DFT results

Crystal & Symmetry & Case & Theory & Remark & Result \\
\hline
MnSTe & P$\bar{6}$m2 & - & DFT (PBEsol) & not the ground state & DOS within ~0.2 eV of E$_{F}$ 0.398 states/eV per atom; spin polarisation of the electronic states near the Fermi level 47.68 %; maximum atom-resolved spin moment 3.797 μB \\
Zr$_{3}$S$_{2}$Se$_{2}$Te$_{2}$ & P3m1 & - & HSE06+D3(BJ) & - & DOS within ~0.2 eV of E$_{F}$ 0.095 states/eV per atom \\
delafossite PdCoO$_{2}$ & - & - & DFT-LDA & - & DOS within ~0.2 eV of E$_{F}$ 0.231 states/eV per atom; average Fermi velocity 3.874 10⁵ m/s \\
FePt2Ga & I4/mmm & - & DFT-LDA & - & DOS within ~0.2 eV of E$_{F}$ 0.974 states/eV per atom; average Fermi velocity 2.600 10⁵ m/s; spin polarisation of the electronic states near the Fermi level -73.35 %; maximum atom-resolved spin moment 2.668 μB; E$_{MCA}$ (positive: easy axis, negative: easy plane) -0.664 meV atom⁻¹; E$_{MCA}$/V (easy axis positive) -7.840 MJ/m³ \\
ZrCdAl$_{2}$ & P4/mmm & lattice fixed to that of ZrGaAl$_{2}$ & DFT (PBEsol) & - & DOS within ~0.2 eV of E$_{F}$ 0.253 states/eV per atom; average Fermi velocity 8.034 10⁵ m/s; Hill-averaged shear modulus G$_{H}$ 86.89 GPa; modulus of elasticity (Hill average) 216.8 GPa; C$_{11}$ 253.8 GPa; C$_{12}$ 123.0 GPa \\
TaCo2 & I4/mmm & - & r2SCAN meta-GGA & - & DOS within ~0.2 eV of E$_{F}$ 0.570 states/eV per atom; average Fermi velocity 3.216 10⁵ m/s; spin polarisation of the electronic states near the Fermi level -34.81 %; maximum atom-resolved spin moment 1.593 μB \\
Ti$_{5}$Pt$_{4}$Al & P4/mmm & - & r2SCAN-L & - & DOS within ~0.2 eV of E$_{F}$ 1.137 states/eV per atom \\
BaAuO2 & Cmmm & - & DFT (PBEsol) & - & DOS within ~0.2 eV of E$_{F}$ 0.477 states/eV per atom; Hill-averaged shear modulus G$_{H}$ 26.03 GPa; modulus of elasticity (Hill average) 70.88 GPa; VRH Poisson's ratio 0.361; speed of sound (longitudinal, polycrystalline) 3.732 km/s; transverse acoustic velocity v$_{T}$ in polycrystalline form 1.739 km/s \\